Computed values

Task: estimate the r²SCAN+rVV10 with HSE06 band edges result for Se_Sb in YSbSe3 (P2_1/m).
Answer: unpaired electrons (charge +1) 0.00, unpaired electrons (charge 0) 1, unpaired electrons (charge -1) 0.00 and unpaired electrons (charge -3) 0.00

Q: What does r²SCAN with HSE06 band edges give for V_H in CaB12H12 (calcium dodecahydro-closo-dodecaborate) (C2/c) (Wyckoff site 8f, x = 0.23, y = 0.46, z = 0.4) (remark: further charges may be stable)?
A: The unpaired electrons (charge +1) is 0.00, the unpaired electrons (charge 0) is 1 and the unpaired electrons (charge -1) is 0.00.

Task: estimate the r²SCAN with HSE06 band edges result for C_O in two-layer pseudowollastonite (calcium metasilicate) (Wyckoff site 8f, x = 0.11, y = 0.31, z = 0.75) (remark: further charges may be stable).
Answer: unpaired electrons (charge +4) 0.00, unpaired electrons (charge +3) 1, unpaired electrons (charge +2) 0.00, unpaired electrons (charge +1) 1, unpaired electrons (charge 0) 0.00 and unpaired electrons (charge -1) 1

Q: What does r²SCAN+rVV10 with HSE06 band edges give for interstitial Bi in Ba2CaBi2 (Cmc21)?
A: The unpaired electrons (charge +2) is 1, the unpaired electrons (charge +1) is 0.00, the unpaired electrons (charge 0) is 1 and the unpaired electrons (charge -1) is 0.00.

Q: What does r²SCAN with HSE06 band edges give for V_Ta in M'-type yttrium tantalate?
A: The unpaired electrons (charge +3) is 0.00, the unpaired electrons (charge +2) is 1, the unpaired electrons (charge +1) is 0.00, the unpaired electrons (charge 0) is 1, the unpaired electrons (charge -1) is 0.00 and the unpaired electrons (charge -5) is 0.00.

Task: estimate the r²SCAN+rVV10 with HSE06 band edges result for Li_i in o'-phosphorus pentoxide.
Answer: unpaired electrons (charge +1) 0.00 and unpaired electrons (charge 0) 1

Task: estimate the r²SCAN with HSE06 band edges result for V_Sr in ordered Ba0.25Sr0.75O (Cmmm) (crystallographic site 4f, (x, y, z) = (0.25, 0.25, 0.5)) (remark: further charges may be stable).
Answer: unpaired electrons (charge -1) 1 and unpaired electrons (charge -2) 0.00

Task: estimate the r²SCAN with HSE06 band edges result for F_i in ZnPtF6 (R-3) (remark: further charges may be stable).
Answer: unpaired electrons (charge 0) 1 and unpaired electrons (charge -1) 0.00

Task: estimate the r²SCAN with HSE06 band edges result for Mg_Bi in Bi2O2(SeO4) (Ccce).
Answer: unpaired electrons (charge +2) 1, unpaired electrons (charge +1) 0.00 and unpaired electrons (charge -1) 0.00

Q: What does r²SCAN with HSE06 band edges give for V_Fe in marcasite iron disulfide (Pnnm) (remark: further charges may be stable)?
A: The unpaired electrons (charge +2) is 2, the unpaired electrons (charge +1) is 3, the unpaired electrons (charge 0) is 2, the unpaired electrons (charge -1) is 1 and the unpaired electrons (charge -2) is 0.00.

Q: What does r²SCAN with HSE06 band edges give for V_Mg in Mg2Ge3O8 (C2/m)?
A: The unpaired electrons (charge -1) is 1 and the unpaired electrons (charge -2) is 0.00.

Q: What does r²SCAN+rVV10 with HSE06 band edges give for Sb on Te's site in MgTe (F-43m)?
A: The unpaired electrons (charge +2) is 1, the unpaired electrons (charge +1) is 0.00, the unpaired electrons (charge 0) is 1 and the unpaired electrons (charge -1) is 0.00.